formula & space group & functional & remark & formation energy [eV/atom] \\
\hline
PtSn₃S₆Se₂ & C2/m, no. 12 & DFT-LDA & doubtful: it includes the strain energy of another functional's geometry & -0.52 \\